Calculated properties

bixbyite In2O3(111) with a bridging hydroxyl coverage of 3.4 OH/nm², reaction O-Ga(NMe2)2* + H2O → O-Ga(NMe2)(OH)* + HNMe2 (co-reactant's ligand exchange; following O-H* + Ga(NMe2)3 → O-Ga(NMe2)2* + HNMe2; the grafted Ga is bonded to two O of the surface), in-plane supercell area 1.78 nm²
functional: r2SCAN+rVV10
Ga-O bond length of the newly formed bond in the product: 1.84 Å